DFT results

Task: estimate the PBE result for the (101) surface of L10 NiFe (P4/mmm) (12.3 Å film).
Answer: density of states within about 0.2 eV of the Fermi level 0.817 states/eV per atom, spin polarisation near the Fermi level -59.00 % and largest spin moment on one atom 2.803 μB

Q: What does rev-vdW-DF2 give for NbSe2 (P63/mmc, no. 194)?
A: The density of states within about 0.2 eV of the Fermi level is 0.923 states/eV per atom.

Q: What does PBE give for a TaFeN2(11-20) slab (P-6m2, no. 187) (slab thickness = 4.4 Å)?
A: The density of states within about 0.2 eV of the Fermi level is 0.603 states/eV per atom, the spin polarisation near the Fermi level is -59.93 % and the largest spin moment on one atom is 3.122 μB.

Task: estimate the LDA result for an AlRu2Nb(1 1 0) slab (Fm-3m, no. 225) (slab thickness = 8.6 Å).
Answer: density of states within about 0.2 eV of the Fermi level 0.569 states/eV per atom